{"formula": "Y2Co2GeC", "sg": "Immm", "xc": "DFT-r2SCAN", "shortest Co–C bond length [Å]": 1.76, "shortest Co–Ge bond length [Å]": 2.33, "shortest Y–C bond length [Å]": 2.54}
{"formula": "Rb2ZrBi2", "sg": "Ibam", "xc": "r²SCAN+rVV10", "shortest Zr–Bi bond length [Å]": 2.88, "shortest Rb–Bi bond length [Å]": 3.72}
{"formula": "CsRb2HTe", "sg": "P4/mmm", "xc": "r²SCAN+rVV10", "number of 5s electrons per tellurium atom in filled states": 1.8, "centroid of the occupied Te 5s PDOS (E_VBM = 0) [eV]": -8.95, "number of 5p electrons per tellurium atom in filled states": 5.3, "centroid of the occupied Te 5p PDOS (E_VBM = 0) [eV]": -0.48}
{"formula": "KMo3Te3", "sg": "P6_3/m", "xc": "r²SCAN+rVV10", "magnitude of e²qQ/h at the Mo site [MHz]": 3.66, "highest pure quadrupole resonance frequency of molybdenum [MHz]": 1.06, "electric field gradient Vzz at Te [×10²¹ V/m²]": -18.0, "Te quadrupolar asymmetry parameter ηQ": 0.77}
{"formula": "TiVMoCo", "sg": "F-43m", "xc": "DFT-r2SCAN", "average QTAIM atomic volume of Ti [Å3]": 9.6, "average QTAIM atomic volume of V [Å3]": 10.8, "average QTAIM atomic volume of Mo [Å3]": 18.6, "average QTAIM atomic volume of Co [Å3]": 15.3}
{"formula": "Ti3NbRu4", "sg": "Pmmm", "xc": "DFT-r2SCAN", "average Bader charge of Ti [e]": 1.45, "average Bader charge of Nb [e]": 1.16, "average Bader charge of Ru [e]": -1.38}
{"formula": "Cu2HgSiSe4", "sg": "I-42m", "xc": "DFT-r2SCAN", "effective hole mass parallel to the ab plane [m0]": 0.78, "hole eff. mass (c direction) [m0]": 0.75}
{"formula": "MoNi6Zn", "sg": "P4/mmm", "xc": "DFT-r2SCAN", "elastic constant C11 [GPa]": 319, "elastic constant C12 [GPa]": 175, "elastic constant C13 [GPa]": 177, "elastic constant C33 [GPa]": 302, "elastic constant C44 [GPa]": 143, "elastic constant C66 [GPa]": 141}
{"formula": "C10H14MnO12", "sg": "C2/c", "xc": "r²SCAN+U+rVV10", "electron effective mass m* [m0]": 8.50}
{"formula": "Sc2IrAu", "sg": "P4/mmm", "xc": "DFT-r2SCAN", "hyperbolic spectral bandwidth Δ(ħω) [eV]": 0.00, "average interband ε₂ between 800 and 2500 nm": 26}
{"formula": "TiRh6Al5", "sg": "Cmmm", "xc": "DFT-r2SCAN", "reflectance at 450 nm [%]": 47, "reflectance at 550 nm [%]": 42, "reflectance at 633 nm [%]": 42, "reflectance at 650 nm [%]": 42}
{"formula": "Sc7Sn3", "sg": "Immm", "xc": "DFT-r2SCAN", "total spin magnetization with SOC [μB per formula unit]": 6.04}
{"formula": "Sc5ZnGa4", "sg": "P4/mmm", "xc": "DFT-r2SCAN", "average QTAIM atomic volume of Sc [Å3]": 12.2, "average QTAIM atomic volume of Zn [Å3]": 23.5, "average QTAIM atomic volume of Ga [Å3]": 25.2}
{"formula": "Mn2Ni3Pd3", "sg": "Pmmm", "xc": "DFT-r2SCAN", "E_f [eV atom⁻¹]": -0.24}
{"formula": "HfV3C2As2", "sg": "P3m1", "xc": "DFT-r2SCAN", "interband contribution to ε2 at 3 eV": 12, "interband contribution to ε2 at 5 eV": 13}
{"formula": "Rb3U2PuTe6", "sg": "C2/m", "xc": "DFT-HSE06", "theoretical band gap Eg [eV]": 1.35}